As4Se3Te3 [Cm, monoclinic] (-3% biaxial strain parallel to (100)) was studied in GW (G₀W₀@r2SCAN), where its calculated minimum vertical band gap equals 0.791 eV.